## HfO6Sc2Sr (space group R-3)
r2SCAN meta-GGA results
remark: doubtful
harmonic average of the effective mass of holes over crystal directions: 2.890 m0

## C4H5N3S (space group P-1)
rVV10 results
remark: doubtful
harmonic average of the effective mass of holes over crystal directions: 4.196 m0